Calculated properties

crystal	symmetry	system	functional	work function [eV]
tetragonal Ti₂Ta₂NbRu₅(101) slab	P4/mmm, #123	t_film = 12.0 Å	MGGAC	3.81